Calculated properties

Formula; Space group; Theory; Magnetization M [μ_B/atom]
BaNbV2O8; P-3m1, trigonal; r²SCAN+U; 0.1
Ce6TaO12; R-3, rhombohedral; r²SCAN+U; 0.3
CaBiCrO5; Pbca; r²SCAN+U; 0.1
SrIn(BO3)2; R-3, rhombohedral; r2SCAN; 0.1
Mn6Ga29; P-1, triclinic; r2SCAN; 0.0
EuCl4; C2/m; r²SCAN+rVV10; 1.2
CeFeSb2; C2/m, monoclinic; r2SCAN; 0.5
HgNiPaSe3; P-1; r²SCAN+rVV10; 0.0
ZrFeRu2C; P4/mmm; r2SCAN; 0.0
ScTiCo; P-62m, hexagonal; r2SCAN; 0.0
Na2SrNpF8; I-4m2, tetragonal; r²SCAN+U; 0.2
SrCrC; P4/nmm; r²SCAN+rVV10; 0.0
GdRuC2; Cmcm; r2SCAN; 1.7
BiTcO4F; C2/m, monoclinic; r2SCAN; 0.0
CaY2In; P4/mmm, tetragonal; r2SCAN; 0.0
AgReF6; R-3, rhombohedral; r2SCAN; 0.2
ScMn4P2; P4_2/mnm, tetragonal; r2SCAN; 0.0
MnRuRh6; P4/mmm; r2SCAN; 0.0
La5Co2Cu5; C2/m, monoclinic; r2SCAN; 0.0
CrAuAl2; P4/mmm; r2SCAN; 0.0
LiMnSc4S8; Cm, monoclinic; r2SCAN; 0.3
Eu2GeS4; P2_1/m, monoclinic; r2SCAN; 2.0
La6N5; C2/m, monoclinic; r2SCAN; 0.1
Pa2PuS3; C2/m, monoclinic; r2SCAN; 0.0